Crystal & Space group & Functional & Bulk modulus K [GPa] \\
\hline
Nb-Mo-Al compound NbMo$_{2}$Al & Cmmm, #65 & r²SCAN & 207 \\
In2C3Te3 & P3m1 & r²SCAN+rVV10 & 47 \\
orthorhombic perovskite AgNbO$_{3}$ & Pbcm, #57 & r²SCAN+rVV10 & 159 \\
Pt$_{2}$Te (platinum telluride) & P6$_{3}$/mmc, #194 & r²SCAN & 162 \\
VW3 & Fm-3m & r²SCAN & 291 \\
NaCu3O2 & Ibam & r²SCAN+U & 86 \\
Tm2Cu(SO4)2(TeO3)2 & P-1 & r²SCAN+U & 61 \\
Sc$_{6}$O$_{5}$ (scandium oxide) & C2/m, #12 & r²SCAN & 166 \\
Li-Ag-Au compound Li$_{2}$AgAu & Fm$\bar{3}$m, #225 & GGA-PBEsol & 61 \\
BeSnP$_{2}$ (beryllium tin phosphide) & P$\bar{4}$m2, #115 & r²SCAN & 80 \\
Li2VO2Cl & C2/m & r²SCAN+U & 93 \\
TlBaLaSc$_{2}$Se$_{2}$S$_{4}$ & P$\bar{1}$, #2 & r²SCAN & 54 \\
Ba-Zn compound BaZn$_{13}$ & Fm$\bar{3}$c, #226 & r²SCAN & 82 \\
Pt-Au-In-Bi compound PtAuInBi & P3m1, #156 & r²SCAN & 100 \\
TlCuSe$_{4}$ (thallium copper selenide) & Pna2$_{1}$, #33 & r²SCAN+rVV10 & 27 \\
V2W3O14 & P21/c & r²SCAN+U & 54 \\